DFT results

Crystal	Space group	Method	Interband ε2 (3 eV)	Interband ε2 (5 eV)
Y6Te2Se	C2/m	r2SCAN+rVV10	6.7	7.2